Simulation summary

compound  symmetry  system  method  remark  result  experimental value
ordered Si$_{0.5}$Sn$_{0.5}$  P6$_{3}$mc  (11-20) facet, 8.5 Å film, hydrogen-capped  DFT-LDA  -  ionization potential 4.89 eV  -
Sc3Ga2AlN6  Cm  neutral Ga vacancy (site 1 of 2), 36-atom cell  PBEsol0  doubtful  theoretical widest gap near the Fermi level 1.809 eV  -
GaInNAs  P3m1  neutral $\mathrm{Vac_{N}}$ defect, 36-atom cell  GGA-PBEsol  -  mean outward shift of the defect site's first shell of neighbours -0.210 Å; largest shift of a host atom 2.113 Å  -
WMo  P21/m  (001) surface, 10.3 Å film  r²SCAN  -  density of states within about 0.2 eV of the Fermi level 0.679 states/eV per atom  -
lanthanum silver antimonide LaAgSb$_{2}$  P4/nmm  (100) facet, 4.4 Å film  GGA-PBEsol  -  work function 4.31 eV  -
intermetallic Ti$_{2}$HgSn  -  slab model of the (110) surface, about 7 Å thick ({101} on the underlying tetragonal axes)  GGA-PBE  -  theoretical band gap 0.00 eV  -
VMo3N4  P-3m1  neutral Mo vacancy (site 1 of 2), 32-atom cell  r²SCAN  -  mean outward shift of the defect site's first shell of neighbours 0.039 Å; largest shift of a host atom 0.191 Å  -
Al$_{3}$P$_{2}$As  P3m1  (11-20) facet, 3.9 Å film  HSE  -  theoretical band gap 2.89 eV  -
silver lead oxide Ag$_{5}$Pb$_{2}$O$_{6}$  P-31m  -  GGA-PBEsol  -  density of states within about 0.4 eV of the Fermi level 0.109 states/eV per atom  -
PtTiSe$_{2}$Te$_{2}$  P3m1  atomically thin sheet, 1 layer  rVV10+SOC  -  density of states within about 0.2 eV of the Fermi level 0.402 states/eV per atom  -
Zn2SSe  R3m  neutral Se vacancy (site 1 of 2), 32-atom cell, from the pure elements  revTPSS  doubtful: it includes the strain energy of another functional's geometry  formation energy 3.38 eV  -
tetragonal STO  -  $\mathrm{Sn_{Ti}}$ defect, 1 in 8  GGA-PBEsol  -  substitution energy 4.85 eV  -
Sb$_{2}$SeTe$_{2}$  R3m  -  PET-MAD-S 1.6+D3(BJ) (machine-learned potential)  -  formation energy -0.18 eV per atom  -
cesium palladium platinum selenide Cs$_{2}$PdPt$_{2}$Se$_{4}$  Fmmm  -  r²SCAN  -  mean distance from Pt to its 4 nearest neighbours 2.474 Å  -
Sn$_{2}$TiS$_{3}$Se$_{3}$  P3m1  neutral $\mathrm{O_{i}}$ defect, 36-atom cell  HSE  doubtful: the cells may differ in a second way, such as a distortion that only some of them made, so their differences needn't come from the stated change  theoretical widest gap near the Fermi level 1.038 eV; theoretical gap between filled and empty levels 1.038 eV  -
lanthanum yttrium aluminum oxide LaYAl$_{2}$O$_{6}$  R32  $\mathrm{Zr_{Y}}$ defect, 1 in 4  RPBE  -  net spin moment of the cell 1 μB; largest spin moment on one atom 0.679 μB  -
Ge5Si9  Cm  neutral Si vacancy (site 5 of 9), 42-atom cell  GGA-PBE  -  mean outward shift of the defect site's first shell of neighbours -0.316 Å; largest shift of a host atom 0.359 Å  -
hexagonal tungsten carbide  P-6m2  (11-20) facet, 8.8 Å film  GGA-PBE  -  work function 4.67 eV  WC (P-6m2): work function 4.3 eV
4H-germanium  -  (0001) facet, 6.7 Å film, hydrogen-capped  HSE  -  theoretical smallest direct gap 1.288 eV  -
SiGe$_{3}$C$_{2}$O$_{2}$S$_{2}$  P1  -  LAK  doubtful  hole mass (harmonic mean over directions) 1.982 m_e  -
tungsten mononitride  P6$_{3}$mc  (10-10) facet, 10.1 Å film  GGA-PBEsol  -  density of states within about 0.4 eV of the Fermi level 0.622 states/eV per atom  -
intermetallic TiCu  P-6m2  (11-20) facet, 5.4 Å film  GGA-PBEsol  -  density of states within about 0.2 eV of the Fermi level 1.340 states/eV per atom  -
CoFe  Cmmm  (010) surface, 11.9 Å film  GGA-PBE  -  density of states within about 0.2 eV of the Fermi level 0.932 states/eV per atom; spin polarisation near the Fermi level -59.64 %; largest spin moment on one atom 2.808 μB  -
L12 FePd$_{3}$  -  (111) facet, 9.0 Å film  GGA-PBE  -  mean distance to the nearest neighbour 2.639 Å; distance between the film's outermost nuclei 6.760 Å; shortest distance between two atoms 2.625 Å  -
ordered Sc$_{0.6}$Al$_{0.4}$N  Immm  (010) facet, 4.4 Å film  GGA-PBE  -  surface energy 0.93 J/m²  -
NiRuGeSi  P2$_{1}$/m  (001) facet, 12.9 Å film  GGA-PBE  -  mean distance to the nearest neighbour 2.352 Å; distance between the film's outermost nuclei 11.94 Å; shortest distance between two atoms 2.275 Å  -
BN  Fmm2  sheet, 3 layers  HSE06@PBE  -  theoretical band gap 5.08 eV  BN (hexagonal, P63/mmc): band gap 5.9 eV (monolayer, 298 K, approximate value)
GeSiO4  C2221  Ag substituting for Si, 1 in 4  RPBE  doubtful: it includes the strain energy of another functional's geometry  substitution energy 10.34 eV  -
intermetallic GaAl$_{5}$  C2/m  neutral $\mathrm{Al_{Ga}}$ defect, 36-atom cell, Ga-rich  GGA-PBE  doubtful: it includes the strain energy of another functional's geometry  formation energy -0.17 eV  -
thorium dodecaboride  Fm-3m  (001) facet, 3.8 Å film  GGA-PBEsol  doubtful  density of states within about 0.2 eV of the Fermi level 0.163 states/eV per atom  -
Na$_{3}$SbO$_{3}$  I-43m  neutral $\mathrm{Li_{i}}$ defect, 28-atom cell  GGA-PBEsol  -  net spin moment of the cell 1 μB; largest spin moment on one atom 0.023 μB  -
Hf$_{3}$CN$_{2}$  P-3m1  $\mathrm{B_{C}}$ defect, 1 in 4  GGA-PBEsol  -  lattice constant a 3.220 Å; lattice constant c 7.854 Å; mean distance from the doped site to its 6 nearest neighbours 2.282 Å; change in volume per atom 0.993 %  -